DFT results

DFT-PBEsol predicts that the FePt2(001) surface (I41/amd, No. 141) (23.0 Å film) has a net magnetic moment μ of 1.2 Bohr magnetons per atom.

DFT-PBEsol predicts that Cs2CdGeTe4 (I-42m, No. 121) has a directionally averaged hole effective mass (harmonic mean) of 0.465 m_e, an isotropic shear modulus μ (Hill approximation) of 7.42 GPa, an E_VRH of 19.44 GPa, an elastic constant C11 of 28.38 GPa and an elastic constant C12 of 10.75 GPa.

DFT-PBEsol predicts that Ag-site Li (Li_{Ag}) in Mg4RhAg (P4/mmm, No. 123) (1 in 4) (remark: doubtful) has a ΔE_sub of 0.3 eV.

OFR2 predicts that Ca2Rh3Pt (R-3m, No. 166) has a DOS within ~0.4 eV of EF of 0.851 states/eV per atom.

MGGAC predicts that the SrScSb(100) surface (P4/nmm, No. 129) (9.0 Å film) has an electron affinity χ of 3.4 eV.

r²SCAN+rVV10 gives the MoRu4Co(11-20) surface (P-6m2, No. 187) (4.0 Å film) a net magnetic moment μ of 0.6 Bohr magnetons per atom.

HSE03 predicts that a neutral Zn-site vacancy (V_{Zn}) (site 4 of 7) in HgZn7S4Te4 (P3m1, No. 156) (48-atom cell) has a calculated largest Eg near the Fermi energy of 0.485 eV and a calculated energy gap between occupied and unoccupied states of 0.000 eV.

MACE-MPA-0 (machine-learned potential) gives La-site Sr (Sr_{La}) in LaPt2Ag3 (P6/mmm, No. 191) (1 in 6) a ΔE_sub of 0.7 eV.

DFT-HSE06 predicts that Cs3Ag2I (C2/c, No. 15) has a calculated electronic band gap of 2.1 eV.

DFT-HSE06 gives the InP(100) surface (P42/mnm, No. 136) (14.3 Å film) an ionization potential (IP) of 5.7 eV. In the lab, InP (F-43m) shows an ionisation energy of 5.65 eV ((100) face, cleaned and annealed surface, UV photoemission).

HLE17 gives Si5C (P-4m2) a DOS within ~0.4 eV of EF of 0.012 states/eV per atom.

B1WC predicts that K-site Ag (Ag_{K}) in Rb2KRhF6 (Fm-3m, No. 225) (1 in 4) has a calculated largest Eg near the Fermi energy of 3.104 eV and a calculated energy gap between occupied and unoccupied states of 3.104 eV.

r²SCAN+SOC gives the BaCuBi(11-20) surface (P-6m2, No. 187) (6.9 Å film) an ionization potential (IP) of 3.2 eV.

DFT-PBEsol predicts that the NaGaO2(110) surface (I-42d, No. 122) (5.5 Å film) has an electron affinity χ of 3.2 eV.

MS-B86bl gives the (110) surface of ScAu2Al (Fm-3m) (4.6 Å film) (remark: doubtful: it includes the strain energy of another functional's geometry) a surface energy γ of 1.1 J m⁻².

DFT-HSE06 predicts that a neutral B-site vacancy (V_{B}) in CrGaB2O6 (R-3, No. 148) (40-atom cell) has a calculated energy gap between occupied and unoccupied states of 2.243 eV, a total spin moment ms of the cell of 9 μ_B and a maximum spin magnetic moment on a single atom of 2.887 μ_B.